[GGA-PBEsol] Cu in Fm-3m, randomly distributed Rh_Cu substitutional defects, concentration of 12.0 per 100 host sites: typical distance from Rh to the nearest Rh = 2.59 Å, typical distance from Rh to the nearest Cu = 2.54 Å, typical distance from Cu to the nearest Cu = 2.50 Å